formula & space group & system & theory & remark & result \\
\hline
Zn₀.₆₂₂Sn₀.₃₇₈S & F4̄3m & chemically disordered alloy & r²SCAN & The cell didn't keep the structure that is given, since its atoms moved up to 2.1 Å from their sites, the atoms of one kind of site moved 0.29 Å together and it was strained by 4%, so its values are those of a distorted form & mixing energy -7.4 meV/atom; interaction parameter -0.063 eV per shared site; density 4.28 g/cm³; volume above Vegard's law -6.3 % \\
Cd₄SeS₃ & Pmn2₁ & Se on the Cd site (Se_Cd), 4b site (0.24, 0.66, 0.98) & DD-RSH-CAM & - & transition level above valence band (-1/-2) 2.30 eV; transition level below conduction band (-1/-2) 0.31 eV \\
La₃AgSiS₇ & P6₃ & Si on the S site (Si_S), Wyckoff 6c, x = 0.09, y = 0.26, z = 0.52 & HSE06 & - & transition level above valence band (-1/-2) 2.38 eV; transition level below conduction band (-1/-2) 0.42 eV \\
C₁₄H₁₄CoN₂O₈ & P1̄ & - & r²SCAN+rVV10 & - & layer thickness between outermost nuclei 5.05 Å; layer spacing in the crystal 5.03 Å; shortest contact between layers 1.72 Å \\
SrHfSi₃O₉ & P6̄c2 & N atom occupying an O lattice site (N_O), on the crystallographic 6k site with (x, y, z) = (0.42, 0.29, 0.25) & DD-RSH-CAM & - & transition level above valence band (0/-1) 4.54 eV; transition level below conduction band (0/-1) 4.40 eV \\
Cu₃Zn(OH)₆Cl₂ & P3̄m1 & - & r²SCAN+rVV10 & - & exfoliation energy 43.4 meV/Å²; exfoliation energy 81 meV/atom; layer ionisation energy 5.50 eV; layer electron affinity 4.55 eV \\
Rb₂Sb₂Se₃S & P1 & F atom occupying a Se lattice site (F_Se), 1a position (0.8, 0.63, 0.46), optimal growth conditions for forming this defect & r²SCAN+rVV10 with HSE06 band edges & - & formation energy with Fermi level in mid gap 0.69 eV \\
β-silicon nitride & - & P–Ti defect pair (P_Si–Ti_Si) & PBE0 & some electrons of P_Si–Ti_Si(-3) may be the host's own; some electrons of P_Si–Ti_Si(-4) may be the host's own; P_Si–Ti_Si(-4) may not be converged & transition level above valence band (-3/-4) 5.99 eV \\
strontium orthogermanate & Fddd & - & r²SCAN with HSE06 band edges & - & p type limit above valence band 0.88 eV; n type limit below conduction band 0.29 eV \\
MgGe₂O₅ & P1̄ & Cr atom occupying a Mg lattice site (Cr_Mg), in the growth limit that most favours this defect & r²SCAN with HSE06 band edges & further charges may be stable & formation energy with Fermi level at valence band top (charge +4) -3.82 eV; formation energy with Fermi level at valence band top (charge +3) -3.96 eV; formation energy with Fermi level at valence band top (charge +2) -3.40 eV; formation energy with Fermi level at valence band top (charge +1) -2.66 eV; formation energy with Fermi level at valence band top (charge 0) 1.32 eV \\
In2ZrF6 & C2/m & (110) surface, ending in In over F, from the bulk band edges & HSE06 & - & electron affinity 2.52 eV \\
orthorhombic-I HfO2 & Pbca & (010) surface, ending in O over Hf, O and O & r²SCAN & - & filled surface states above valence top 0.48 eV; tensile surface stress averaged over directions -1.0 N/m \\
Ti₂In₂N & R3̄m & (101̄4) slab, top layer TiIn, then N & r²SCAN & - & outer atoms move out from slab middle (Ti) -0.29 Å; outer atoms move out from slab middle (In) 0.14 Å \\
K₂GeSe₃ & P1̄ & self-localized electron & r²SCAN+rVV10 & - & trapping energy 0.30 eV; level below conduction band 1.04 eV; distortion energy 0.74 eV; hopping barrier 0.21 eV \\
LaSbP (24.4% P) & Fm3̄m & chemically disordered alloy & r²SCAN+rVV10 & - & mixing energy 32.3 meV/atom; interaction parameter 0.350 eV per shared site; density 6.00 g/cm³; volume above Vegard's law 0.1 % \\
silicon carbide & P6₃mc & V_C-mediated N_C diffusion, 4H, 1- charge state & HSE06 & - & migration barrier (within the (0 0 1) plane) 3.84 eV; top of the highest hop in which the guest moves 3.45 eV \\